| Compound | Symmetry | System | Method | Remark | Result |
|---|---|---|---|---|---|
| Sc3Ru2Al | P4/mmm | (101) surface, 6.1 Å film | r²SCAN+SOC | - | surface energy 2.01 J/m² |
| MoNiP | Pnma | - | HSEsol | - | density of states within about 0.4 eV of the Fermi level 0.513 states/eV per atom |
| Ta₃NbC₄ | No. 166 | N incorporated on the C sublattice (site 4 of 5), 12.5% N-doped | HSE06 | - | density of states within about 0.4 eV of the Fermi level 0.276 states/eV per atom |
| BaSrFeO₄ | No. 63 | neutral vacant Sr site, 28-atom host supercell | r2SCAN | - | mean outward shift of the defect site's first shell of neighbours 0.117 Å; largest shift of a host atom 0.217 Å |
| V₂GaC MAX phase | - | Cu incorporated on the Ga sublattice, site fraction 1/8 | r²SCAN+rVV10 | - | substitution energy 1.06 eV |
| Cd₂Hg₃ZnSe₆ | No. 156 | neutral Se antisite on the Hg site (site 3 of 3), supercell size: 36 atoms, reference: pure elements | r2SCAN | - | formation energy 1.72 eV |
| SrLaGa₂ | No. 2 | neutral Ga antisite on the La site, 32-atom host supercell | HSE06 | - | density of states within about 0.4 eV of the Fermi level 0.498 states/eV per atom |
| NiCuAl(010) slab | No. 63 | 5.9 Å thick film | r2SCAN | doubtful | density of states within about 0.2 eV of the Fermi level 0.467 states/eV per atom |
| SrPdP | No. 198 | Ag incorporated on the Pd sublattice, site fraction 1/8 | r2SCAN | - | substitution energy 1.26 eV |
| Mg₂HfIn | No. 123 | neutral In antisite on the Mg site, supercell size: 32 atoms, reference: pure elements | HSE06 | doubtful: it includes the strain energy of another functional's geometry | formation energy -0.49 eV |
| YCu4 | I4/mmm | - | PBEsol | - | density of states within about 0.2 eV of the Fermi level 0.433 states/eV per atom |
| Ba₂PbF₆(100) slab | No. 71 | 6.4 Å thick film | HSE06 | - | computed smallest direct gap 6.103 eV |
| Sn₃Te₄ | No. 166 | - | BEEF-vdW | - | density of states within about 0.4 eV of the Fermi level 0.506 states/eV per atom |
| Sc₃RuAg₂ | No. 123 | neutral vacant Sc site (14-fold site), 24-atom host supercell | PBEsol | - | density of states within about 0.4 eV of the Fermi level 0.629 states/eV per atom |
| PdP2S6 | C2 | sheet, 3 layers | rVV10 | - | electron affinity 5.71 eV |
| CuSiAsS(112̄0) slab | No. 160 | 3.8 Å thick film | PET-OMAD-S (machine-learned potential) | - | surface energy 0.53 J/m² |